tetragonal CoNiSn$_2$ in P4/mmm
functional: PET-OMat-S (machine-learned potential)
wavenumber of the lowest-lying optical phonon at the Brillouin zone centre (negative if imaginary): 54.74 cm^-1

rhombohedral In$_2$Al$_3$P$_2$As$_3$ in R3m
functional: PBEsol
wavenumber of the lowest-lying optical phonon at the Brillouin zone centre (negative if imaginary): 39.31 cm^-1